DFT results

[r2SCAN meta-GGA] intermetallic Ag5Au12Ga2 [C2/m, monoclinic]: E_form = -0.07 eV per atom
[r2SCAN meta-GGA] intermetallic DyCuSn [P63mc, hexagonal]: EFG V_zz (Cu) = 0.23 ×10²¹ V/m², EFG asymmetry parameter η at the Cu site = 0.00, abs(C_Q) for Cu = 1.22 MHz, highest ν_NQR(Cu) = 0.611 MHz, EFG V_zz (Sn) = 7.49 ×10²¹ V/m², EFG asymmetry parameter η at the Sn site = 0.00
[r2SCAN meta-GGA] CuGa3P2Se2 [P-4m2, tetragonal]: hole effective mass m_h* in the (001) plane = 0.57 m_e, hole effective mass along the c axis = 1.2 m_e
[r2SCAN meta-GGA] Ta4SnC2As [P-6m2]: real part of the relative permittivity at 633 nm = -0.20, imaginary permittivity ε″ at 633 nm = 19